Task: estimate the PBE+D3(BJ) result for a neutral lead-site vacancy in Li3Pb [Fm-3m] (32-atom cell).
Answer: N(E) within ~0.4 eV of EF 0.324 states/eV per atom

Task: estimate the r²SCAN result for aluminum replacing titanium in Sr2TiMoO6 [I4/m] (1 in 4).
Answer: N(E) within ~0.4 eV of EF 0.327 states/eV per atom

Q: What does PBE+D3(BJ) give for WVO4 [P-6m2]?
A: The N(E) within ~0.4 eV of EF is 0.258 states/eV per atom, the spin polarisation near the Fermi level is -31.49 % and the maximum local spin moment is 0.538 μ_B.

Task: estimate the GGA-PBE result for hafnium replacing niobium in ordered Ta0.5Nb0.5Al3 [Cmmm] (under -0.75% of biaxial strain in the (010) plane ({001} on the underlying tetragonal axes), 1 in 4).
Answer: N(E) within ~0.4 eV of EF 0.193 states/eV per atom

Task: estimate the PBE+D2 result for carbon replacing nitrogen in osbornite (TiN) (1 in 16).
Answer: N(E) within ~0.4 eV of EF 0.393 states/eV per atom

Q: What does GGA-PBEsol give for a neutral nitrogen-site vacancy (site 3 of 3) in Nb2W2CN3 [Pm] (24-atom cell)?
A: The N(E) within ~0.4 eV of EF is 0.306 states/eV per atom.

Task: estimate the r²SCAN result for neutral antisite chromium on the tantalum sublattice in CrTaS4 [P-6m2] (24-atom cell).
Answer: N(E) within ~0.4 eV of EF 0.389 states/eV per atom, spin polarisation near the Fermi level 28.72 %, net μ_spin per cell 9 μ_B and maximum local spin moment 2.379 μ_B

Task: estimate the GGA-PBEsol result for gold replacing ruthenium (next to 4 Co, 4 Nb and 4 Ru) in Nb2Ru3Co3 [P-4m2] (8.33% Au).
Answer: N(E) within ~0.4 eV of EF 1.019 states/eV per atom

Q: What does GFN1-xTB (tight binding) give for NbWMo2S8 [P-6m2]?
A: The N(E) within ~0.4 eV of EF is 0.249 states/eV per atom, the G_VRH is 21.71 GPa, the aggregate Young's modulus Y (VRH) is 57.70 GPa, the elastic stiffness constant C11 is 153.7 GPa, the elastic stiffness constant C12 is 40.50 GPa and the elastic stiffness constant C13 is 13.09 GPa.

Task: estimate the LDA result for As substituting for Te in Hf2SSe2Te [P3m1] (1 in 4) (remark: doubtful: the average over energy may be far from the value at the Fermi level itself, and can even change the other way).
Answer: N(E) within ~0.4 eV of EF 0.208 states/eV per atom

Q: What does GGA-PBEsol give for neutral nitrogen in an interstitial position in ZrWAlC [P-6m2] (32-atom cell)?
A: The N(E) within ~0.4 eV of EF is 0.487 states/eV per atom.

Q: What does AM05 give for a neutral Y-on-Pd antisite (site 2 of 3) in Y3Pd4 [R-3] (28-atom cell)?
A: The N(E) within ~0.4 eV of EF is 0.591 states/eV per atom.